Computed values

## tetragonal O6Pb2ScTa (P4/mmm, No. 123), at 16 GPa
DFT-PBEsol results
remark: doubtful
electron effective mass m*: 0.41 m0

## triclinic C6H4BrNO2 (P-1, No. 2), at 1.5 GPa
HSE06+D3 results
computed lowest direct band-gap energy E_dir: 4.209 eV
orientationally averaged effective hole mass (harmonic average): 2.632 m0